Within RPBE//rev-vdW-DF2, NCHO* dissociation to NCO* + H* at the (111) surface of copper is found to have an energy barrier for the surface reaction from the adsorbed initial state of 0.90 eV.
the reaction TiCpCl3* → TiCl3* + (Cp)* on Si-terminated C54-TiSi2(111) was studied in r2SCAN+rVV10//rev-vdW-DF2 (remark: the same calculation in rev-vdW-DF2 missed its lab check; DFT didn't follow the whole path), where its energy barrier for the surface reaction from the adsorbed initial state equals 1.06 eV and its E$_{TS}$ − E(gas-phase reactant) equals 0.46 eV.